DFT results

a (10-10)-oriented ZrPo surface [P6₃/mmc] (16.3 Å thick) was studied in DFT-r2SCAN, where its mean density of states in a window of roughly ±0.2 eV centred on EF equals 0.601 states/eV per atom.